Calculations on Ca at the Mg position in InSc₂Mg (Fm-3m, No. 225) (1-in-8 replacement) with DFT-PBEsol yield a density of states within about 0.4 eV of the Fermi energy of 0.880 states/eV per atom.
Calculations on Al₇Ag₃Y₃Ge (P1, No. 1) (long dopant–dopant distance) with DFT-HSE06 yield a density of states within about 0.4 eV of the Fermi energy of 0.327 states/eV per atom.
With DFT-r2SCAN, we obtain for C substituting for B (6-fold site) in Ta7Ru6B8 (P6/m) (1 in 16) a density of states within about 0.4 eV of the Fermi energy of 0.389 states/eV per atom.
Calculations on Zr₂C (dizirconium carbide) (P-3m1, No. 164) with HSE12s yield a density of states within about 0.4 eV of the Fermi energy of 0.572 states/eV per atom.
With DFT-HSE06, we obtain for Al₂Ag₂PtRhTi₂ (P-4m2, No. 115) a density of states within about 0.4 eV of the Fermi energy of 0.456 states/eV per atom.
With DFT-PBEsol, we obtain for Al₄AuPt₃Y₂ (P-4m2, No. 115) a density of states within about 0.4 eV of the Fermi energy of 0.575 states/eV per atom.
Calculations on the neutral Sr self-interstitial in Sr₈Sb₅S (I-4, No. 82) (28-site supercell) with BEEF-vdW yield a density of states within about 0.4 eV of the Fermi energy of 0.011 states/eV per atom.
With vdW-DF2, we obtain for the neutral Si vacancy (site 2 of 2) in AlFe₂Si (Pm-3m, No. 221) (32-site supercell) a density of states within about 0.4 eV of the Fermi energy of 0.757 states/eV per atom, a spin polarization near EF of -41.28 %, a total magnetic moment per cell of 6.674 Bohr magnetons and a largest single-site spin moment (m_max) of 0.820 Bohr magnetons.
With r²SCAN+rVV10, we obtain for O at the B position (site 1 of 3) in YBaB₁₂ (P4/mmm, No. 123) (1-in-24 replacement) a density of states within about 0.4 eV of the Fermi energy of 0.071 states/eV per atom.
Calculations on Ti₈C₂N₃ (C2/m, No. 12) with DFT-PBEsol yield a density of states within about 0.4 eV of the Fermi energy of 0.503 states/eV per atom.
Calculations on Zr at the Pa position in fluorite protactinium dioxide (1-in-8 replacement) with LDA+U yield a density of states within about 0.4 eV of the Fermi energy of 0.937 states/eV per atom.
With DFT-PBEsol, we obtain for a neutral Al-on-Si antisite defect (site 2 of 3) in AlCo₃Si₅ (P-1, No. 2) (36-site supercell) a density of states within about 0.4 eV of the Fermi energy of 0.491 states/eV per atom.
With DFT-HSE06, we obtain for BiIn₂NiPd (P3m1, No. 156) a density of states within about 0.4 eV of the Fermi energy of 0.391 states/eV per atom.
With BEEF-vdW, we obtain for the neutral Hf vacancy (site 2 of 2) in TiHf₂C₃ (P-3m1, No. 164) (48-site supercell) a density of states within about 0.4 eV of the Fermi energy of 0.262 states/eV per atom.
Calculations on a neutral Sn vacancy in MnPt9Sn2 (P4/mmm) (24-atom cell) with DFT-PBEsol yield a density of states within about 0.4 eV of the Fermi energy of 0.772 states/eV per atom, a spin polarization near EF of 18.73 %, a total magnetic moment per cell of 8.452 Bohr magnetons and a largest single-site spin moment (m_max) of 3.884 Bohr magnetons.
With DFT (LDA), we obtain for Na at the Sc position in rocksalt scandium monoselenide (1-in-16 replacement) a density of states within about 0.4 eV of the Fermi energy of 0.606 states/eV per atom.
With GAM, we obtain for SnIr (P-3m1, No. 164) a density of states within about 0.4 eV of the Fermi energy of 0.420 states/eV per atom.
Calculations on a neutral Sn-on-Ti antisite defect in SnV₂Ti (P4₂/mmc, No. 131) (32-site supercell) with HISS yield a density of states within about 0.4 eV of the Fermi energy of 0.683 states/eV per atom.
Calculations on the neutral Y vacancy in AlGaYLa (F-43m, No. 216) (32-site supercell) with r²SCAN+SOC yield a density of states within about 0.4 eV of the Fermi energy of 0.520 states/eV per atom.
Calculations on the neutral Ni vacancy in NiPd₃Se₄ (P4₂/m, No. 84) (32-site supercell) with r²SCAN+rVV10 (remark: doubtful: the average over energy may be far from the value at the Fermi level itself, and can even change the other way) yield a density of states within about 0.4 eV of the Fermi energy of 0.405 states/eV per atom.
With DFT (LDA), we obtain for Al5S8 (F-43m) a density of states within about 0.4 eV of the Fermi energy of 0.408 states/eV per atom.
With DFT-r2SCAN, we obtain for Ti at the Mo position in Chevrel-phase BiMo₆Se₈ (1-in-12 replacement) (remark: doubtful: the cells may differ in a second way, such as a distortion that only some of them made, so their differences needn't come from the stated change) a density of states within about 0.4 eV of the Fermi energy of 0.319 states/eV per atom.
Calculations on the neutral Sr self-interstitial in Al₂Au₄Sr₃ (C2/m, No. 12) (27-site supercell) with r²SCAN+SOC yield a density of states within about 0.4 eV of the Fermi energy of 0.491 states/eV per atom.
Calculations on the neutral Zn vacancy (site 1 of 4) in Zn₈Pd₄Y (C2/m, No. 12) (26-site supercell) with DFT-HSE06 yield a density of states within about 0.4 eV of the Fermi energy of 0.361 states/eV per atom.